Calculated properties

| crystal | system | functional | remark | electric quadrupole coupling constant C_Q of the O-17 nucleus [MHz] | asymmetry ηQ of the quadrupole coupling tensor |
|---|---|---|---|---|---|
| amorphous InGaZnO4 of low density (5.53 g/cm³) | O atom (bonded to 1 In and 2 Ga; 2.79 Å from the defect) at interstitial H (charge -1; as a hydroxyl; nearest metals Zn at 2.5 Å, Ga at 2.6 Å, In at 2.7 Å, Zn at 2.8 Å and Ga at 3.0 Å) | r2SCAN meta-GGA | such values missed their lab check; a learned potential made the glass; the structure isn't a minimum in HSE06; metals trap two of the electrons, and in HSE06 such forms are almost never as stable as charge +1; includes a lasting rearrangement of the glass | 6.72 | 0.35 |